PBE+D3(BJ) predicts that InGaSSe (space group R3m) (-1.5% uniaxial strain along [11-20]) has a mean atomic volume of 25 Å³ per atom.
PBE gives SnGeSi2O8 (space group P3) a mean atomic volume of 18 Å³ per atom.
PBE predicts that Ta2NbSi6 (space group C222) (-0.8% biaxial strain in the (100) plane) has an a of 4.826 Å, a b of 8.269 Å, a c-axis lattice parameter of 6.554 Å, a ρ of 7.916 g/cm³, a mean NN distance of 2.568 Å and a shortest Si–neighbor distance in the first coordination shell of 2.551 Å.
r2SCAN+D3(BJ) predicts that Al6Te2Se3S (space group Cm) (remark: doubtful) has a m_e* of 0.48 m₀.
PBEsol predicts that GaIn2BAs4 (space group Cm) (at a pressure of 4 GPa) has a mean atomic volume of 22 Å³ per atom.
PBEsol predicts that HfV3O8 (space group Pmmm) ((001) plane strained biaxially by +4.5%, remaining dimensions unchanged) has a mean NN distance of 1.996 Å, a shortest V–neighbor distance in the first coordination shell of 1.944 Å and a longest V–neighbour distance in the first coordination sphere of 2.126 Å.
PBEsol gives Ge5SiN8 (space group I-4) (biaxially strained by -1.2% in the (001) plane) a mean atomic volume of 11 Å³ per atom.
vdW-DF-cx predicts that MgSnO2 (space group P4mm) has a calculated E_g^dir of 1.813 eV.